Calculated properties

InGaZnO4 (amorphous, low density, 4.75 g/cm³), O atom (bonded to 1 In, 1 Ga and 2 Zn; 3.91 Å from the defect) at an O vacancy (charge +2; the missing O was bonded to 1 In, 1 Ga and 1 Zn; nearest metals Ga at 2.1 Å, In at 2.5 Å, Zn at 2.5 Å, In at 3.3 Å and Ga at 3.4 Å) | DFT (r2SCAN) (remark: not checked against measurements; a learned potential made the glass; without the cell's charged background, about 0.2 eV higher per unit of positive charge; with the core hole its sign may differ) | initial-state contribution to the O 1s binding energy shift from the average over O atoms in the defect-free film: 0.30 eV | defect-induced initial-state shift in the O 1s binding energy of the same atom: 0.27 eV